DFT results

Calculations on intermetallic MoPd₄ [I4/m, no. 87] with HSE12s yield a density of states within about 0.4 eV of the Fermi energy of 0.589 states/eV per atom.
With optB88-vdW, we obtain for Tl substituting for Al in Pt4Pd3Al [C2/m] (1 in 4) a density of states within about 0.4 eV of the Fermi energy of 0.994 states/eV per atom.
Calculations on a neutral calcium monovacancy in intermetallic CaCu₂Zn₃ [P6/mmm, no. 191] (36-atom cell) with DFT (r2SCAN) yield a density of states within about 0.4 eV of the Fermi energy of 0.410 states/eV per atom.
Calculations on intermetallic Mg₇InSn₂ [I4/mmm, no. 139] with hybrid DFT (HSE06) yield a density of states within about 0.4 eV of the Fermi energy of 0.209 states/eV per atom.
Calculations on intermetallic Ca₄Cu [Pm3̄m, no. 221] with PBEsol+D3(BJ) (remark: doubtful) yield a density of states within about 0.4 eV of the Fermi energy of 1.057 states/eV per atom.
Calculations on a neutral copper monovacancy (site 2 of 2) in intermetallic NbCu₂ [P6₃/mmc, no. 194] (36-atom cell) with DFT (PBEsol) yield a density of states within about 0.4 eV of the Fermi energy of 1.117 states/eV per atom.
Calculations on TaNb2 [Cmmm] with TM yield a density of states within about 0.4 eV of the Fermi energy of 1.392 states/eV per atom.
Calculations on titanium tin niobium sulfide (TiSnNbS₆) [Cm, no. 8] with HSE06+D3(BJ) yield a density of states within about 0.4 eV of the Fermi energy of 0.250 states/eV per atom.
Calculations on a bromine-on-sulfur substitution (next to 1 Nb and 2 Ta) in tantalum niobium tungsten sulfide (TaNb₂WS₈) [Pmm2, no. 25] (1 in 16) with r2SCAN+rVV10 yield a density of states within about 0.4 eV of the Fermi energy of 0.400 states/eV per atom.
With hybrid DFT (HSE06), we obtain for scandium aluminum bismuth nitride (Sc₄AlBiN₂) [Amm2, no. 38] a density of states within about 0.4 eV of the Fermi energy of 0.386 states/eV per atom.
Calculations on scandium molybdenum nitride (Sc₇MoN₈) [P4/mmm, no. 123] (far pair) with WC yield a density of states within about 0.4 eV of the Fermi energy of 0.204 states/eV per atom.
With DFT (PBEsol), we obtain for a barium-on-lanthanum substitution in magnesium lanthanum rhodium germanide (MgLaRhGe₂) [I4̄m2, no. 119] (1 in 5) a density of states within about 0.4 eV of the Fermi energy of 0.584 states/eV per atom.
With DFT (PBEsol), we obtain for a neutral germanium self-interstitial in La₆Ge₂AsTe₃ [P1̄, no. 2] (36-atom cell) a density of states within about 0.4 eV of the Fermi energy of 0.354 states/eV per atom.
Calculations on a neutral helium interstitial defect in intermetallic Ir₄Ga₃Al [P4/mmm, no. 123] (32-atom cell) with MS-PBEl (remark: doubtful) yield a density of states within about 0.4 eV of the Fermi energy of 0.257 states/eV per atom.
With DFT (PBEsol), we obtain for Re substituting for Mo in MoNi5 [F-43m] (1 in 4) a density of states within about 0.4 eV of the Fermi energy of 1.071 states/eV per atom.
Calculations on a neutral magnesium monovacancy in intermetallic MgAgSn [I4/mmm, no. 139] (30-atom cell) with DFT (PBEsol) yield a density of states within about 0.4 eV of the Fermi energy of 0.374 states/eV per atom.
With DFT (r2SCAN), we obtain for a manganese-on-hafnium substitution in intermetallic Hf₃Pd₄ [R3̄, no. 148] (1 in 12) a density of states within about 0.4 eV of the Fermi energy of 0.572 states/eV per atom, a spin polarization ratio near the Fermi energy of 0.72 %, a net spin magnetization integrated over the cell of 4.045 μ_B and a maximum local spin moment of 4.234 μ_B.
With DFT (r2SCAN), we obtain for intermetallic NdIrInGa₄ [P4/mmm, no. 123] a density of states within about 0.4 eV of the Fermi energy of 0.444 states/eV per atom, a spin polarization ratio near the Fermi energy of 33.04 % and a maximum local spin moment of 2.808 μ_B.
With DFT (r2SCAN), we obtain for a calcium-on-yttrium substitution in intermetallic YRuCu [C2/m, no. 12] (1 in 12) a density of states within about 0.4 eV of the Fermi energy of 0.599 states/eV per atom.
With HSE12s, we obtain for a neutral silver monovacancy in intermetallic Mg₂Y₃Ag [P4/mmm, no. 123] (24-atom cell) a density of states within about 0.4 eV of the Fermi energy of 0.812 states/eV per atom.
Calculations on a substitutional tantalum atom in fcc Pd (6.25% Ta) with DFT (PBEsol) yield a density of states within about 0.4 eV of the Fermi energy of 1.229 states/eV per atom.
Calculations on intermetallic YbGa₂Al₂ [I4/mmm, no. 139] with DFT (PBEsol) yield a density of states within about 0.4 eV of the Fermi energy of 1.165 states/eV per atom.
Calculations on Cu₄Ag₄PO₅ [C2, no. 5] (close pair) with hybrid DFT (HSE06) (remark: doubtful: the cells may be in different spin or electronic states, so their differences needn't come from the stated change) yield a density of states within about 0.4 eV of the Fermi energy of 0.025 states/eV per atom and a net spin magnetization integrated over the cell of 4 μ_B.
With DFT (PBEsol), we obtain for an yttrium-on-lanthanum substitution (site 1 of 3) in intermetallic La₅Ru₂Ga [Fmmm, no. 69] (1 in 20) a density of states within about 0.4 eV of the Fermi energy of 0.903 states/eV per atom.
Calculations on a cadmium-on-antimony substitution in Nb₅Ge₂Sb [Fmmm, no. 69] (1 in 4) with r2SCAN+SOC yield a density of states within about 0.4 eV of the Fermi energy of 0.463 states/eV per atom.
Calculations on a zinc-on-platinum substitution (site 4 of 5) in intermetallic Pt₅Cu₃ [P1, no. 1] (1 in 15) with DFT (PBEsol) yield a density of states within about 0.4 eV of the Fermi energy of 0.798 states/eV per atom.
Calculations on tantalum tungsten tin sulfide (TaW₂SnS₈) [P3m1, no. 156] with rVV10 yield a density of states within about 0.4 eV of the Fermi energy of 0.237 states/eV per atom.
Calculations on a neutral Pd vacancy (next to 2 Au, 8 Pd and 2 Zn) in Pd6AuZn [P4/mmm] (32-atom cell) with DFT (PBEsol) yield a density of states within about 0.4 eV of the Fermi energy of 0.934 states/eV per atom.
With HSE06+D3(BJ), we obtain for an antimony-on-tellurium substitution (site 3 of 3) in 1T'-TaTe₂ [C2/m, no. 12] (1 in 18) a density of states within about 0.4 eV of the Fermi energy of 0.278 states/eV per atom.
With r2SCAN+SOC, we obtain for neutral phosphorus on the copper site (4-fold site) in zirconium copper phosphide (Zr₂Cu₂P₃) [P1̄, no. 2] (28-atom cell) a density of states within about 0.4 eV of the Fermi energy of 0.322 states/eV per atom.
Calculations on a titanium-on-platinum substitution in intermetallic Pt₃Al [Pm3̄m, no. 221] (4.17% Ti) with DFT (PBEsol) yield a density of states within about 0.4 eV of the Fermi energy of 0.454 states/eV per atom.
Calculations on a boron-on-oxygen substitution (site 2 of 2) in potassium strontium niobium oxide (KSrNb₂O₆) [Cmmm, no. 65] (1 in 18) with hybrid DFT (HSE06) yield a density of states within about 0.4 eV of the Fermi energy of 0.068 states/eV per atom.